DFT results

hybrid DFT (HSE06) predicts that Ga<sub>4</sub>B<sub>2</sub>N<sub>4</sub>AsP [#8] has a mean distance from P to its 2 nearest neighbours of 1.985 Å and a mean distance from As to its 2 nearest neighbours of 2.062 Å. DFT (r2SCAN) gives BaSbP<sub>2</sub> [#12] a mean distance from P to its 2 nearest neighbours of 2.378 Å.